GGA-PBEsol predicts that Sr5Nb2V2O15 [P3m1] has an electron effective mass of 1.21 m0.